{"compound": "Y4RuCu3", "space_group": "P4/mmm", "method": "PET-OMat-S (machine-learned potential)", "enthalpy of formation [eV/atom]": -0.3}
{"compound": "Pb5Sn3SeTe7", "space_group": "R3m", "method": "LDA", "enthalpy of formation [eV/atom]": -0.3}
{"compound": "VMn2Zn", "space_group": "P4/mmm", "method": "r²SCAN", "remark": "doubtful", "enthalpy of formation [eV/atom]": -0.2}
{"compound": "In3GaAl2P6", "space_group": "C222", "method": "MS0", "enthalpy of formation [eV/atom]": -0.4}
{"compound": "Al2PSb", "space_group": "I-42d", "method": "HSE", "enthalpy of formation [eV/atom]": -0.5}
{"compound": "ordered Ba4As2Se0.5S0.5", "space_group": "F-43m", "method": "GGA-PBEsol", "enthalpy of formation [eV/atom]": -1.3}
{"compound": "Hf2VTe6", "space_group": "C2/m", "system": "2D form, 1 layer", "method": "r²SCAN", "remark": "doubtful: it includes the strain energy of another functional's geometry", "enthalpy of formation [eV/atom]": -0.8}
{"compound": "MgHgZnTe3", "space_group": "Cm", "method": "BEEF-vdW", "remark": "doubtful: it includes the strain energy of another functional's geometry", "enthalpy of formation [eV/atom]": -0.4}
{"compound": "BaMgF4", "space_group": "Cmc21", "method": "LDA", "remark": "doubtful: it includes the strain energy of another functional's geometry", "enthalpy of formation [eV/atom]": -3.9}
{"compound": "KScSe2", "space_group": "P-3m1", "method": "MS1", "enthalpy of formation [eV/atom]": -1.7}
{"compound": "Sc5Ru4Rh", "space_group": "P4/mmm", "method": "HSE", "remark": "doubtful: it includes the strain energy of another functional's geometry", "enthalpy of formation [eV/atom]": -0.8}
{"compound": "BiInSe3", "space_group": "Pnma", "method": "HSE", "enthalpy of formation [eV/atom]": -0.5}
{"compound": "BaGeAsP", "space_group": "I212121", "method": "LDA", "remark": "doubtful: it includes the strain energy of another functional's geometry", "enthalpy of formation [eV/atom]": -0.6}
{"compound": "Ti2MnIn", "space_group": "P4/mmm", "method": "MACE-MPA-0 (machine-learned potential)", "remark": "doubtful: it relaxed to a cell whose proportions differ from the given one's by over 8%", "enthalpy of formation [eV/atom]": -0.2}
{"compound": "TaIr", "space_group": "P4/mmm", "method": "HSE", "remark": "doubtful: it includes the strain energy of another functional's geometry", "enthalpy of formation [eV/atom]": -0.7}
{"compound": "Ca3IrIn3Ge2", "space_group": "P-62m", "method": "SCAN+rVV10", "remark": "doubtful: it includes the strain energy of another functional's geometry", "enthalpy of formation [eV/atom]": -0.6}